Computed values

r²SCAN+DMFT at 600 K with a fixed double counting predicts that Fe5Co (Cmmm) has a DMFT power factor in the paramagnetic state at 600 K of 0.0 μW/(cm K²). r²SCAN+DMFT at 600 K with a fixed double counting gives cubic Fe-Ir compound FeIr3 (Pm-3m, #221) (remark: with mostly assumed scattering) a DMFT power factor in the paramagnetic state at 600 K of 0.1 μW/(cm K²) and a κ_e(600 K) from paramagnetic DMFT of 121.6 W/(m K).